Computed values

A sheet of W2ReS5Se was studied in PBEsol, where its theoretical energy band gap equals 0.00 eV.
ZrTiSn2S8 [C2/m] was studied in PBEsol (remark: doubtful: the gap is so narrow that the bands may be crossed or inverted), where its theoretical energy band gap equals 0.09 eV.
A two-dimensional (2D) nanosheet of BiSbS3 (+1.5% biaxial strain in its plane) was studied in SCAN, where its theoretical energy band gap equals 0.91 eV.
NaLiSO [P3m1] was studied in PBE0, where its theoretical energy band gap equals 2.19 eV.
Within HSE06, NbAlCr2Te6 [R3, No. 146] is found to have a theoretical energy band gap of 0.00 eV.
Ga4Se3S [P3m1, No. 156] (-1% biaxial strain in the (0001) plane) was studied in optB86b-vdW, where its theoretical energy band gap equals 1.06 eV.
Cs2K3AgO2Te [P-4m2] was studied in MS2, where its theoretical energy band gap equals 1.56 eV.
In the lab, unstrained PdBi (orthorhombic, Cmc21) shows a band gap of 0 eV (a metal, no gap). Within PBE, β-PdBi (+1.5% uniaxial strain along [100], other dimensions held) is found to have a theoretical energy band gap of 0.00 eV.
When AlN (P63mc) is measured, the band gap is 6.28 eV. wurtzite AlN [P63mc] was studied in HSE06, where its theoretical energy band gap equals 5.75 eV.
Within PBEsol, AgCo [P-3m1, No. 164] is found to have a theoretical energy band gap of 0.00 eV.
Experiment gives ZnO (phase not stated) a band gap of 3.37 eV (direct, bulk, approximate). Within HSE06, ZnO [P4/mmm, No. 123] (remark: doubtful: the step to a band edge, which was taken from another method's bands, may not hold here) is found to have a theoretical energy band gap of 1.19 eV.
In experiments on unstrained SiC (3C, F-43m), the band gap is 2.4 eV (indirect, low temperature). Within HSE06, 3C-SiC [F-43m] (+2% biaxial strain in the (111) plane) is found to have a theoretical energy band gap of 2.25 eV.